Task: estimate the r2SCAN meta-GGA result for Th4N4ClF3 (Cm).
Answer: average distance between F and its 10 nearest neighbours 3.042 Å and average distance between Cl and its 10 nearest neighbours 3.164 Å

Task: estimate the DFT (PBEsol) result for RhIr₂Mg₃ (P4/mmm, no. 123).
Answer: heat of formation -0.2 eV atom⁻¹

Task: estimate the vdW-DF3-opt2 result for InAuSn (I4/mmm, no. 139).
Answer: electronic DOS in a window of about ±0.2 eV centered on the Fermi energy 0.446 states/eV per atom

Q: What does WC give for L10 NiFe (P4/mmm) (+3% uniaxial strain along [100])?
A: The electronic DOS in a window of about ±0.2 eV centered on the Fermi energy is 0.690 states/eV per atom, the mean carrier speed at the Fermi energy is 4.194 10⁵ m/s, the near-EF spin polarization is -49.86 % and the largest on-site spin moment is 2.654 μ_B.
Experiment gives unstrained Fe0.5Ni0.5 (alloy, Fm-3m) an ordered moment of 2.6 μB (for Fe, neutron diffraction and magnetometry).

Q: What does PET-MAD-S 1.6+D3(BJ) (machine-learned potential) give for KH4WNS4 (I-4) (remark: without LO-TO splitting)?
A: The highest Γ-point phonon frequency is 3156 cm^-1.

Q: What does HSE06+D3 give for SiBiSe₃ (P3̄1m, no. 162)?
A: The calculated electronic band gap is 1.4 eV.

Task: estimate the DFT (PBEsol) result for Zr₄CN₃ (Pm3̄m, no. 221).
Answer: minimum optical phonon frequency ω_min at the Γ point (imaginary modes negative) 208.8 cm^-1

Task: estimate the MACE-MPA-0 (machine-learned potential) result for Cd₄Al₃GaAs₄O₄ (P1, no. 1).
Answer: G_VRH 19.35 GPa, Hill-averaged Young's modulus 53.28 GPa, Poisson's ratio νH in the Hill approximation 0.377, isotropic aggregate VP 4.369 km/s, polycrystalline transverse sound velocity 1.943 km/s and Debye temperature derived from elastic moduli 242.4 K

Task: estimate the PET-OMAD-S (machine-learned potential) result for SrIrGe₂ (R3̄m, no. 166) (+2.25% biaxial strain in the (0001) plane, other dimensions held).
Answer: minimum optical phonon frequency ω_min at the Γ point (imaginary modes negative) 65.14 cm^-1

Task: estimate the r2SCAN meta-GGA result for Sr₃OS₂ (P3̄m1, no. 164).
Answer: average volume per atom 24 Å3/atom

Task: estimate the r2SCAN meta-GGA result for CuAl3Sb2Te2 (P-4m2).
Answer: minimum optical phonon frequency ω_min at the Γ point (imaginary modes negative) 51.63 cm^-1

Task: estimate the r2SCAN meta-GGA result for Ba2ZnH6 (P-3m1) (+2.4% biaxial strain in the (0001) plane, other dimensions held).
Answer: minimum optical phonon frequency ω_min at the Γ point (imaginary modes negative) 93.47 cm^-1, mean electronic dielectric constant ε∞ 5.133 and zero-frequency electronic refractive index (directional average) 2.266

Task: estimate the DFT (PBEsol) result for MgAl₂GeN₄ (I4̄2m, no. 121).
Answer: G_VRH 99.25 GPa, Hill-averaged Young's modulus 251.8 GPa, stiffness matrix element C11 264.3 GPa, stiffness matrix element C12 131.1 GPa and stiffness matrix element C13 151.2 GPa

Task: estimate the MACE-MPA-0 (machine-learned potential) result for Ti₃ReNi₂ (P4/mmm, no. 123) (-3% uniaxial strain along [100]).
Answer: ΔE vs. the undeformed cell 6.323 meV atom⁻¹ and uniaxial tensile stress (negative in compression) -4.616 GPa

Task: estimate the r²SCAN0 result for CsInO₂ (R3m, no. 160).
Answer: calculated electronic band gap 4.7 eV

Task: estimate the r2SCAN meta-GGA result for InAlSb₂ (P4̄m2, no. 115) (-1.6% biaxial strain in the (001) plane).
Answer: minimum optical phonon frequency ω_min at the Γ point (imaginary modes negative) 37.84 cm^-1